DFT results

r²SCAN molecular dynamics gives the recoil ejection of SiH3 from the surface of H-passivated Si(111) (initially one H per top-layer Si) with HCl added at a coverage of 3.5 nm⁻² (single trajectory, recoil energy 3.985 eV, whole SiH3 group kicked along the outward surface normal, 1 Si–Si bond to the surface, group's Si atom 0.89 Å below the topmost atom, 1.15 nm² cell, 0 K) a peak restoring force on the SiH3 group of 2.13 eV/Å, a height gain of the SiH3 at peak restoring force of 0.77 Å, an angle of departure from the surface normal as the recoiling SiH3 comes clear of 6 deg, a lateral kinetic energy of SiH3 as it clears the surface of 0.00 eV, an E_kin (rot. + vib.) of the outgoing SiH3 as it escapes the surface of 0.00 eV and a total kinetic energy of the slab atoms at the moment the SiH3 comes clear of 0.21 eV.